According to r2SCAN, Ir1 Ni2 Pt1 Si2 (P3m1, no. 156) has a volume per atom of 13.2 Å³/atom.